crystal & symmetry & case & theory & result & experiment \\
\hline
Zr$_{2}$InC MAX phase & - & +3% biaxial strain in the (0001) plane, other dimensions held & vdW-DF-cx & density of states within about 0.2 eV of the Fermi level 0.304 states/eV per atom & - \\
Sn$_{2}$SiTe$_{4}$Se$_{2}$ & - & isolated sheet & DFT (PBEsol) & density of states within about 0.2 eV of the Fermi level 0.336 states/eV per atom & - \\
tetragonal MoAl$_{2}$ & I4/mmm, tetragonal & - & DFT (PBE) & density of states within about 0.2 eV of the Fermi level 0.904 states/eV per atom; mean Fermi velocity 3.168 10⁵ m/s & - \\
tetragonal CdZrO$_{2}$Se & P4/mmm, tetragonal & - & LAK & density of states within about 0.2 eV of the Fermi level 0.152 states/eV per atom & - \\
tetragonal MnFeCo$_{6}$ & P4/mmm, tetragonal & - & WC & density of states within about 0.2 eV of the Fermi level 1.678 states/eV per atom; spin polarisation near the Fermi level 36.91 %; largest spin moment on one atom 2.349 μB & - \\
orthorhombic CoFe & Cmmm, orthorhombic & +0.75% uniaxial strain along [001] & DFT (PBEsol) & density of states within about 0.2 eV of the Fermi level 0.890 states/eV per atom; mean Fermi velocity 3.587 10⁵ m/s; spin polarisation near the Fermi level -60.78 %; largest spin moment on one atom 2.559 μB; energy relative to the unstrained cell 0.425 meV/atom; uniaxial stress, positive in tension 2.013 GPa & unstrained CoFe (Pm-3m): ordered moment 2.9 μB (for Fe, ordered alloy, neutron diffraction and magnetometer) \\
HfWCSi & R3m & -2% uniaxial strain along [1-100] & DFT (PBEsol) & density of states within about 0.2 eV of the Fermi level 0.466 states/eV per atom; mean Fermi velocity 3.991 10⁵ m/s; energy relative to the unstrained cell 3.526 meV/atom; uniaxial stress, positive in tension -3.747 GPa & - \\
hexagonal NbWS$_{2}$Se$_{2}$ & P$\bar{6}$m2, hexagonal & +3% biaxial strain in the (0001) plane & PBE+D3(BJ) & density of states within about 0.2 eV of the Fermi level 0.454 states/eV per atom; energy relative to the unstrained cell 23.22 meV/atom; mean in-plane stress, positive in tension 6.426 GPa & - \\